| compound | symmetry | case | method | remark | result |
|---|---|---|---|---|---|
| MoS$_{2}$ (monolayer) | - | one impact of a neutral 25 eV Ne atom, incident along the normal, aimed at a point 0.1 Å from the highest Mo atom, on a line that passes 1.77 Å from S at the top and 1.80 Å from S at the top, slab at 0 K, at the moment of the greatest force on the projectile | DFT (r2SCAN) | not checked against measurements; one trajectory, not a mean | potential energy (relative to the slab at rest and the projectile far away) 18.93 eV |
| gas-phase formation of SiHCl$_{2}$SiF$_{3}$ and HF from SiF$_{4}$ and SiH$_{2}$Cl$_{2}$ by silylation | - | - | ωB97M-V//ωB97X-D3(BJ) | not checked against measurements | reaction enthalpy at 298 K 169.6 kJ/mol; Gibbs energy of reaction at 100 °C and 1 bar 168.3 kJ/mol; Gibbs energy of reaction at 200 °C and 1 bar 168.6 kJ/mol; Gibbs energy of reaction at 300 °C and 1 bar 168.8 kJ/mol; Gibbs energy of reaction at 400 °C and 1 bar 168.9 kJ/mol |
| a-InGaZnO (In:Ga:Zn = 1:3:2) | - | O atom (bonded to 1 In, 1 Ga and 1 Zn; 3.19 Å from the defect) at an O vacancy holding one H (charge -1; as H on metal; the missing O was bonded to 2 In, 1 Ga and 1 Zn; nearest metals Ga at 2.1 Å, In at 2.2 Å, Zn at 2.2 Å, In at 2.4 Å and Zn at 3.2 Å) | DFT (r2SCAN) | such values missed their lab check; a learned potential made the glass; it may ionize in a larger cell; metals trap two of the electrons, and in HSE06 such forms are almost never as stable as charge +1 | quadrupole coupling C_Q of ¹⁷O 3.98 MHz; field-gradient asymmetry η 0.30 |
| HZO | Pc | defect pair of a Sr substitutional on Hf and a H interstitial, polar orthorhombic phase, Hf and Zr in alternate (001) planes, charge -3, atom: O with 2 Zr at 2.04 to 2.23 Å, 1 Hf at 2.12 Å, 1 Sr at 2.36 Å and 2 O at 2.38 to 2.39 Å, 2.3 Å from the defect | HSE06 ΔSCF on r2SCAN geometries | such values missed their lab check | core-level O 1s binding-energy shift (relative to the same site in the perfect crystal) -0.64 eV; core-level O 1s binding-energy shift (relative to the mean over O's sites in the perfect crystal) -0.88 eV |
| 3C-SiC (F-43m) with V on 3.12% of the Si sites (1.5×10²¹ cm⁻³) | - | periodic array of neutral dopants, at the undoped r2SCAN lattice, site symmetry -42m, no spin-orbit coupling | TASK on r2SCAN geometries | not checked against measurements; another form is close in energy, and other methods may prefer it | magnetic moment per dopant 1 μB; magnetic moment on V 1.10 μB; magnetic moment on V's neighbors -0.16 μB |
| indium-doped cubic ZnS (space group F-43m), 1.56% Zn-site substitution, 4.0×10²⁰ cm⁻³ | - | periodic dopants in charge state q = 0, undoped lattice parameters from r2SCAN, w/o SOC | TASK on r2SCAN geometries | not checked against measurements | band velocity relative to the undoped band's (corrected for the array's band folding, conduction band, at the level that one electron per dopant would reach) 0.97; spectral weight kept by the unfolded band (conduction band, at the level that one electron per dopant would reach) 90 %; share of the band on In (conduction band, at the level that one electron per dopant would reach) 1.3 %; share of the band on the replaced atom before doping (conduction band, at the level that one electron per dopant would reach) 0.7 % |
| perfect fcc lattice of copper | - | loaded normal to the (001) plane at 0 K, laterally constrained and unsheared, in its minimal cell (no slip allowed) | DFT (PBEsol) | not checked against measurements | ideal tensile strength (the highest normal stress) 28.0 GPa |
| Si$_{3}$H$_{8}$* → SiH$_{3}$SiH$_{2}$* + SiH$_{3}$* on iPr-amd-precovered (1.3 nm⁻²) Ni/Si-terminated NiSi(111) | - | 1.54 nm² cell, iPr-amd: N,N'-diisopropylacetamidinate | harmonic transition-state theory on optB88-vdW//rev-vdW-DF2 | the same calculation in rev-vdW-DF2 missed its lab check on clean surfaces' barriers; an adsorbed state may be short-lived; only a state on top of the layer, and a chemisorbed one may have been missed; it may split as it lands; the layer rearranges into a higher form than its reference, and a lower one may exist | log10 of the forward rate constant in s⁻¹ (200 °C) 3.8; log10 of the forward rate constant in s⁻¹ (300 °C) 5.0; log10 of the forward rate constant in s⁻¹ (400 °C) 5.9 |
| amorphous In-Ga mixed oxide with a molar In-to-Ga ratio of 1:5 | - | O atom (bonded to 1 In and 2 Ga; 2.56 Å from the defect) at an O vacancy (charge +2; the missing O was bonded to 1 In and 2 Ga; nearest metals Ga at 2.1 Å, Ga at 2.4 Å, In at 2.5 Å, Ga at 3.6 Å and Ga at 3.6 Å) | DFT (r2SCAN) | such values missed their lab check; a learned potential made the glass; includes a lasting rearrangement of the glass | quadrupole coupling C_Q of ¹⁷O 3.05 MHz; field-gradient asymmetry η 0.37 |
| Mo((CH$_{3}$)$_{3}$CN)2Cl$_{2}$* → Mo((CH$_{3}$)$_{3}$CN)2Cl* + Cl* over Mo(110) at 24.0 preadsorbed B per nm² | - | slab area 1.75 × 10⁻¹⁴ cm² per cell | r2SCAN+rVV10//rev-vdW-DF2 | the same calculation in rev-vdW-DF2 missed its lab check on clean surfaces' barriers; the barrier may be far too high, as the path may not begin at the reactant's lowest pose; the search may have missed a lower arrangement of the layer; no saddle was found on the path | energy of the proposed path's top relative to the gas-phase reactant -2.51 eV |
| Ag interstitial defect in hydrogenated a-C with 36 at.% H | - | lowest-energy site per supercell, averaged over supercells | HSE06 on r2SCAN geometries | not checked against measurements; the glass is a bond-switching model; charge or spin leaves the guest in some cells; an electronic state is unsure | transition level above valence band (+1/0) 1.54 eV; transition level above valence band (0/-1) 2.38 eV |
| Si-Ge bond oxidation by H$_{2}$O$_{2}$ + HF in water (SiGe, cluster model Si(OH)$_{3}$-GeH$_{3}$) | - | multi-step oxidation pathway, 3 extra explicit waters, 1 mol L⁻¹ pre-associated etchant | PBE0-D3(BJ)/SMD//B3LYP-D4 | this method missed its lab check; the change with temperature is unreliable; ωB97M-V's barriers for Ge and SiGe are far above those from measured etch rates | log10 of the Eyring rate per bond in s⁻¹ (80 °C, 1 mol/L of preassociated etchant) -0.7 |
| cleavage of the ring–SiI$_{2}$ bond in cyclo[CH(SiI$_{2}$)CHCHCHCH]*, giving (Cp)* and SiI$_{2}$*, on the (131) face of the C54 phase of TiSi$_{2}$ terminated by Si/Ti (axes a < b < c) | - | - | harmonic transition-state theory on optB88-vdW//rev-vdW-DF2 | the same calculation in rev-vdW-DF2 missed its lab check on barriers | log10 of the forward rate constant in s⁻¹ (200 °C) 6.3; log10 of the forward rate constant in s⁻¹ (300 °C) 7.6; log10 of the forward rate constant in s⁻¹ (400 °C) 8.5; log10 of the backward rate constant in s⁻¹ (300 °C, per site at unit coverages) 0.5 |
| ScAl | Pm-3m | vacancy-mediated La diffusion, La_Al + V_Al start, lowest-energy pair with La on the Sc site, rich limits from the elemental phases or spontaneous vacancy formation, competing phases ignored | DFT (r2SCAN) | this method missed its lab check; the whole cell distorts, so it may depend on the cell's size; may not be converged with the cell's size; an upper bound; diffusion in real samples may be far faster | activation energy of diffusion with equilibrium vacancies (Sc-rich) 2.44 eV; activation energy of diffusion with equilibrium vacancies (Al-rich) 3.42 eV |
| dinickel silicide | Pnma | interstitial Ni | r2SCAN + transition-state theory with r2SCAN vibrations | this method missed its lab check on diffusion in compounds; the path runs obliquely to this direction | log10 of the defect's own diffusion coefficient in cm²/s at 300 °C (along a) -4.8 |
| amorphous In-Ga oxide (In:Ga = 2:1) | - | In atom (with a share of the trapped electrons; neighbours O at 2.11, 2.14, 2.29, 2.37 and 2.38 Å; nearest metal In at 2.89 Å; 1.94 Å from the defect) at an O vacancy (charge 0; the missing O was bonded to 3 In; nearest metals In at 1.6 Å, In at 1.9 Å, In at 2.3 Å, In at 3.3 Å and In at 3.5 Å) | DFT (r2SCAN) | not checked against measurements; a learned potential made the glass; with the core hole its sign may differ | initial-state In 1s binding-energy shift (relative to its element's mean in the defect-free film) 0.12 eV; initial-state In 1s binding-energy shift (relative to the same atom without the defect) 0.47 eV |
| a Ge dangling bond (backed by three Ge) near the interface of GeO2 on Ge(001) | - | 1.5 Å into the Ge from interface 2, total charge -1, reaction: Ge-H + H in a bond of the channel → bare Ge + H2 | DFT (r2SCAN) | one path at one site in one model; the bonds that change differ from those named; may include a change elsewhere in the stack; an end point may not be fully relaxed; the products have a lower arrangement; not checked against measurements | energy of the final state relative to the neutral dangling bond alone, H2 in the gas and an electron at the conduction edge of Ge -0.03 eV |
| pristine W(110) | - | ordered monolayer of the phosphonic acid C11H23O3P (R-PO(OH)2 → RPO3H* + ½ H2, R = undec-10-enyl), packing density 4.04 molecules/nm², 2 per supercell | BEEF-vdW on rev-vdW-DF2 geometries | this kind of calculation missed its lab check; such changes were mostly too negative | change in work function on coating -2.53 eV |
| grain boundary diffusion of Cu along the Σ7 (321)[-111] symmetric tilt boundary in fcc Rh | - | - | DFT (PBEsol) | the same calculation in r2SCAN missed its lab check; may depend on the cell's width | activation energy in the easiest direction minus the bulk's -1.73 eV; activation energy in the easiest direction minus the bulk's, plus the segregation energy -1.99 eV |
| BAs | F-43m | Sb on B's site at the coherent twin boundary on (111), a rotation twin, charge 0, relative to its site in the bulk | HSE06 on r2SCAN geometries (VASP) | not checked against measurements | site energy (1.1 Å from the fault's middle towards the anion face, in hexagonal stacking) -0.025 eV; site energy (1.7 Å from the fault's middle towards the cation face, in cubic stacking) -0.423 eV |
| gaseous SbFBr | - | name: bromofluoroantimony | binary-encounter-Bethe (BEB) theory on G0W0 levels//ωB97X-D3(BJ) | not checked against measurements | electron energy at the peak of the ionization cross section 66 eV |
| gallium arsenide | - | W substitutional on Ga, most favourable atomic arrangement for each defect charge | DD-r2SCAN | - | relaxation volume (charge -1, Fermi level at the valence band top) 3.1 Å³; relaxation volume (charge -1, Fermi level at the conduction band bottom) -15.2 Å³; slope of the formation energy with tensile biaxial strain in the (001) plane (charge -1, Fermi level at the valence band top) -16 meV/%; slope of the formation energy with tensile strain under uniaxial stress along [110] (charge -1, Fermi level at the valence band top) -8 meV/% |
| cobalt | Fm-3m | surface step with line direction [010] on the (100) plane, non-reconstructed (501) vicinal slab, 1 ML step height, 8.7 Å terrace width | DFT (PBEsol) | the same calculation in r2SCAN+rVV10 missed its lab check | step formation energy per period 409 meV; step formation energy per length 118.0 meV/Å |
| bare Ta(110) | - | F atom (in C4F2; bonded to C; F-C 1.38 Å) of reacted hexafluorobutadiene (split into 4 × F (on Ta) and C4F2 (on Ta)), coverage 0.81 per nm² | PBEsol ΔSCF on r2SCAN+rVV10 geometries | its lab check passed, but had no case like this; other products may be lower | core-level F 1s binding energy (from the Fermi level, calibrated to one measured line) 685.32 eV |
| the second transition state in the aqueous cleavage of the Ge-O bond of GeH(SiH3)2-OH (a cluster model of SiGe) by OH⁻ | - | 3 further explicit waters, etchant at 1 mol/L, associative path; at this point: Ge-O breaks and H transfer | B3LYP-D4/C-PCM | - | Ge-O distance (bond to the leaving group) 2.491 Å; magnitude of the imaginary frequency 830 cm-1 |
| Ga$_{7}$AlAs$_{8}$ | F-43m | Zr substitutional on Al, atomically ordered alloy | r2SCAN with HSE06 band edges | this method missed its lab check on levels | zero phonon line (hole capture at charge 0) 1.12 eV; relaxation energy (hole capture at charge 0) 0.08 eV; emission width at 300 K (hole capture at charge 0) 0.15 eV |
| missing O atom with F added, near the boundary of amorphous HfO$_{2}$ on amorphous In$_{3}$GaZn$_{2}$O$_{8}$ | - | in the amorphous In$_{3}$GaZn$_{2}$O$_{8}$, 0.5 Å away from interface 1 | DFT (r2SCAN) | one site in one model; a lower structure may be missing; not checked against measurements | binding energy (positive if bound) relative to interstitial F 5.4 Å into the amorphous In3GaZn2O8 (Fermi level at the VBM of amorphous In3GaZn2O8) 3.13 eV |
| WSSe homobilayer with atomic sequence S-W-Se-Se-W-S from the bottom, on the sliding pathway from AbA BcB to AbA CaC | - | 1 GPa pressure applied perpendicular to the layers, first letter is the lowest site, anion sites in capitals | r2SCAN+rVV10 | not checked against measurements | energy of a shear domain wall (Frenkel-Kontorova model) 1.054 eV/nm; energy of a tensile domain wall (Frenkel-Kontorova model) 1.673 eV/nm; width of a tensile domain wall (Frenkel-Kontorova model) 6.29 nm |
| Ru substituting for Si at the tetragonal MoSi$_{2}$(110)/Ti-terminated TiN(111) coincidence interface | - | most favorable segregation site, 1 solute per 0.71 nm², supercell with 4:9 surface cells, rotation angle 0.1°, in-plane strains in TiN of 0.9% and 0.6% | DFT (r2SCAN) | an idealized interface, with no sites tried inside the TiN; may not be fully relaxed | Voronoi volume of the Ru solute 14.4 Å³ |
| mono-I-terminated Ge(100)-(2×1) (one I bonded to each dimer atom) | - | etch step (*Ge)2(*GeI)GeI + H(g) → Ge-H-Ge, with the radical bridging the two atoms whose bond has parted (H• breaking the Ge-Ge back bond), periodic surface cell, 1.28 nm² in area | r2SCAN+rVV10 | not checked against measurements; a structure isn't fully relaxed; its electronic state is in doubt | reaction energy (from the separated reactants to the product) -1.12 eV |
| bare InP(110) | - | recoil ejection of P from the surface, kick 50° from the outward normal at a random open azimuth to the P atom, which has 3 P-In bonds to the surface and lies 0.01 Å below the highest atom, 1.47 nm² cell at 0 K | PBEsol on r2SCAN geometries | not checked against measurements | frozen-atom removal energy (to take neutral P far away with every atom frozen) 5.66 eV |
| α-cristobalite SiO$_{2}$(101) with a surface Si–CH$_{3}$ density of 4.9 nm⁻² | - | surface C atom (bonded to 3 H, and to O of the adsorbate; 3.1 Å above the adsorbate-free surface's top heavy atom) beside reacted RuO4 (turned into CH3O4Ru (with CH3 from the slab, on Si)), adsorption density 0.61 nm⁻² | r2SCAN ΔSCF on r2SCAN+rVV10 geometries | its lab check passed, but had no case like this; other products may be lower | core-level C 1s binding energy (from the vacuum level of the adsorbate-free surface, calibrated to one measured line) 291.94 eV |